DFT results

* ZrTe (P-6m2), Ti substituting for Zr, 1 in 18: HSE06 density of states N(E) averaged over approximately EF ± 0.4 eV 0.153 states/eV per atom
* Zr4Co7Ge6 (Im-3m), Sn_Ge, 1 of 12 replaced: r²SCAN+SOC density of states N(E) averaged over approximately EF ± 0.4 eV 0.538 states/eV per atom
* ZrAg5 (P4/mmm), Mg substituting for Ag (site 3 of 3), 1 in 20: HSE06 density of states N(E) averaged over approximately EF ± 0.4 eV 0.456 states/eV per atom
* Zr5BSn3 (P63/mcm), In substituting for Sn, 1 in 12: HSE06 density of states N(E) averaged over approximately EF ± 0.4 eV 0.513 states/eV per atom
* Sc4Ru2NiGa (R-3m): r2SCAN density of states N(E) averaged over approximately EF ± 0.4 eV 0.500 states/eV per atom
* Hf4BN2 (Cmcm), O_N, 1 of 12 replaced: LDA density of states N(E) averaged over approximately EF ± 0.4 eV 0.387 states/eV per atom
* CaAg2 (Imma), Y_Ca, 1 of 8 replaced: PBEsol density of states N(E) averaged over approximately EF ± 0.4 eV 0.454 states/eV per atom
* Zr3Fe (Cmcm): HSE06 density of states N(E) averaged over approximately EF ± 0.4 eV 0.924 states/eV per atom
* Cu5Si2S7 (C2), neutral N_i, supercell of 28 atoms: LDA density of states N(E) averaged over approximately EF ± 0.4 eV 0.350 states/eV per atom
* Sc3S4 (I4/mmm), neutral Sc vacancy (site 2 of 2), 35-atom cell: PBEsol density of states N(E) averaged over approximately EF ± 0.4 eV 0.167 states/eV per atom
* Y2Cu3Si (Pmm2): r2SCAN density of states N(E) averaged over approximately EF ± 0.4 eV 0.560 states/eV per atom
* Ta2Au (Fmmm), Zr_Ta, 12.5% Zr substitution: r²SCAN+SOC density of states N(E) averaged over approximately EF ± 0.4 eV 0.718 states/eV per atom
* LaIrZn11 (P-1): HSE06 density of states N(E) averaged over approximately EF ± 0.4 eV 0.281 states/eV per atom
* Ca2Pt3NiGe4 (C222), Pb_Ge (site 2 of 3), 1 of 12 replaced: r2SCAN density of states N(E) averaged over approximately EF ± 0.4 eV 0.491 states/eV per atom
* Pt4SSe4Te3 (Pm): r²SCAN+rVV10 density of states N(E) averaged over approximately EF ± 0.4 eV 0.284 states/eV per atom
* Ru2RhCo2Al5 (P1): PBEsol density of states N(E) averaged over approximately EF ± 0.4 eV 0.516 states/eV per atom
* Ti2NbSn (P4/mmm), neutral Sn vacancy, 32-atom cell: r²SCAN+SOC density of states N(E) averaged over approximately EF ± 0.4 eV 0.951 states/eV per atom
* Ra2LaMoO6 (I4/mmm), S substituting for O, 1 in 18: r²SCAN+SOC density of states N(E) averaged over approximately EF ± 0.4 eV 0.417 states/eV per atom
* Sr2Pd3AuGa4 (P-4m2), Cd_Ga (site 1 of 3), 1 of 16 replaced: HSE06 density of states N(E) averaged over approximately EF ± 0.4 eV 0.410 states/eV per atom
* Ba3Ru2ZnO9 (P-3m1), Re_Ru, 1 of 4 replaced: vdW-DF-C09 density of states N(E) averaged over approximately EF ± 0.4 eV 0.492 states/eV per atom
* Fe6GaSi (P4/mmm), Os_Fe (site 2 of 3), 8.33% Os substitution: HLE17 density of states N(E) averaged over approximately EF ± 0.4 eV 0.779 states/eV per atom, electron spin polarization in an energy window around EF -58.54 %, net spin magnetic moment per cell 27.42 μ_B, largest on-site spin moment 2.599 μ_B
* Pt3TeS2Se3 (Cm): rVV10 density of states N(E) averaged over approximately EF ± 0.4 eV 0.286 states/eV per atom
* CoNi2Zn (I4/mmm), Pt_Co, 1 of 8 replaced: N12 density of states N(E) averaged over approximately EF ± 0.4 eV 1.117 states/eV per atom, electron spin polarization in an energy window around EF -50.26 %, largest on-site spin moment 1.355 μ_B
* Hf4TiCrC4 (C2/m): AM05 density of states N(E) averaged over approximately EF ± 0.4 eV 0.600 states/eV per atom
* 1T-VSe2 (P-3m1), P substituting for Se, 1 in 18: r²SCAN+D3(BJ)-ATM density of states N(E) averaged over approximately EF ± 0.4 eV 0.509 states/eV per atom, electron spin polarization in an energy window around EF 67.62 %, net spin magnetic moment per cell 8.906 μ_B, largest on-site spin moment 1.286 μ_B
* Co2HfSi2 (I4/mmm), Sb_Si, 1 of 10 replaced: PBEsol density of states N(E) averaged over approximately EF ± 0.4 eV 0.596 states/eV per atom
* B2 TiRu (Pm-3m): PBEsol density of states N(E) averaged over approximately EF ± 0.4 eV 0.285 states/eV per atom
* Y2Ir4CoSi3 (P-4m2), Pd_Ir (site 1 of 3), 1 of 16 replaced: HSE12s density of states N(E) averaged over approximately EF ± 0.4 eV 0.409 states/eV per atom, electron spin polarization in an energy window around EF -4.05 %, net spin magnetic moment per cell 8.979 μ_B, largest on-site spin moment 2.294 μ_B
* Y8GaGe3Te4 (R-3m): HISS density of states N(E) averaged over approximately EF ± 0.4 eV 0.285 states/eV per atom
* Ca3Rh8In (Cm), neutral V_Ca (next to 3 Ca, 1 In and 12 Rh), supercell of 36 atoms: HSE06 density of states N(E) averaged over approximately EF ± 0.4 eV 0.586 states/eV per atom
* D019 Mn3Ga (P63/mmc), Na substituting for Mn, 1 in 18: HSE06 (remark: not the ground state) density of states N(E) averaged over approximately EF ± 0.4 eV 0.390 states/eV per atom, electron spin polarization in an energy window around EF -36.84 %, net spin magnetic moment per cell 73.23 μ_B, largest on-site spin moment 4.439 μ_B
* full-Heusler Co2FeAl, Cd_Co, 1 of 16 replaced: HSE06 density of states N(E) averaged over approximately EF ± 0.4 eV 0.183 states/eV per atom, electron spin polarization in an energy window around EF 46.52 %, net spin magnetic moment per cell 43 μ_B, largest on-site spin moment 3.227 μ_B